Crystal & Space group & Method & Remark & Result \\
\hline
Ag2HfTeO6 & R3 & DFT-r2SCAN & - & percent change of axes for 1 percent of volume (a) 0.11; percent change of axes for 1 percent of volume (c) 0.77 \\
Cr$_2$Se$_3$ (chromium selenide) & P$\bar{3}$1c & DFT-r2SCAN & - & percent change of axes for 1 percent of volume (a) 0.28; percent change of axes for 1 percent of volume (c) 0.43 \\
ThCr2Si2-type SrCo$_2$Si$_2$ & - & DFT-r2SCAN & - & percent change of axes for 1 percent of volume (a) 0.10; percent change of axes for 1 percent of volume (c) 0.81 \\
Zr-Cr compound ZrCr$_2$ & Cmcm & DFT-r2SCAN & - & percent change of axes for 1 percent of volume (a) 0.31; percent change of axes for 1 percent of volume (b) 0.31; percent change of axes for 1 percent of volume (c) 0.39 \\
SrNb2O6 & P-31m & DFT-r2SCAN & - & percent change of axes for 1 percent of volume (a) 0.13; percent change of axes for 1 percent of volume (c) 0.74 \\
Ba$_3$CrO$_5$ (barium chromium oxide) & I4/mcm & r2SCAN+U & - & percent change of axes for 1 percent of volume (a) 0.40; percent change of axes for 1 percent of volume (c) 0.20 \\
YScO3 & P63cm & DFT-r2SCAN & - & percent change of axes for 1 percent of volume (a) 0.34; percent change of axes for 1 percent of volume (c) 0.32 \\
defect chalcopyrite ZnGa$_2$Te$_4$ & I$\bar{4}$ & r2SCAN+rVV10 & - & percent change of axes for 1 percent of volume (a) 0.36; percent change of axes for 1 percent of volume (c) 0.28 \\
Zr$_5$Al$_3$C (zirconium aluminum carbide) & P6$_3$/mcm & DFT-r2SCAN & In frozen waves, with the same functional and other k-points, the mode nearest to the one at 51 cm⁻¹ lies at 23, so that frequency is doubtful & percent change of axes for 1 percent of volume (a) 0.27; percent change of axes for 1 percent of volume (c) 0.47 \\
CaNb$_2$O$_6$ (calcium niobium oxide) & Pbcn & DFT-r2SCAN & - & percent change of axes for 1 percent of volume (a) 0.20; percent change of axes for 1 percent of volume (b) 0.65; percent change of axes for 1 percent of volume (c) 0.16 \\
Y$_6$WO$_{12}$ (yttrium tungsten oxide) & R$\bar{3}$ & DFT-r2SCAN & - & percent change of axes for 1 percent of volume (a) 0.34; percent change of axes for 1 percent of volume (c) 0.33 \\
ZrCl$_4$ (zirconium chloride) & P2/c & r2SCAN+rVV10 & - & percent change of axes for 1 percent of volume (a) 0.37; percent change of axes for 1 percent of volume (b) 0.41; percent change of axes for 1 percent of volume (c) 0.18 \\
ordered Sn$_{0.25}$Ge$_{0.75}$Te & R3m & r2SCAN+rVV10 & - & percent change of axes for 1 percent of volume (a) 0.16; percent change of axes for 1 percent of volume (c) 0.68 \\
Co-Ga-Al compound Co$_6$GaAl$_5$ & Cmmm & DFT-r2SCAN & - & percent change of axes for 1 percent of volume (a) 0.35; percent change of axes for 1 percent of volume (b) 0.35; percent change of axes for 1 percent of volume (c) 0.30 \\
Ir$_3$S$_8$ (iridium sulfide) & R$\bar{3}$ & DFT-r2SCAN & - & percent change of axes for 1 percent of volume (a) 0.30; percent change of axes for 1 percent of volume (c) 0.40 \\
MgCdTe2 & P-4m2 & r2SCAN+rVV10 & - & percent change of axes for 1 percent of volume (a) 0.32; percent change of axes for 1 percent of volume (c) 0.35 \\